{"compound": "otherwise clean 2×1-reconstructed Ge(001) under an in-plane strain of +1.5%", "system": "reaction PH2* → PH* + H* (decomposition of an adsorbed fragment; the group's H moves to a surface Ge atom that is two bonds from its site, and its P atom bonds to a surface Ge atom that is two bonds from its site) at the two atoms of one dimer (Ge-PH2 and Ge-H), 2.64 nm² supercell", "method": "r2SCAN+rVV10", "remark": "this method missed its lab check on barriers; a state with two lone dangling bonds may have a lower, spin-polarized form; a structure isn't fully relaxed; its electronic state is in doubt; the path was followed in a higher electronic state", "activation barrier [eV]": 1.43, "reverse barrier [eV]": 1.04}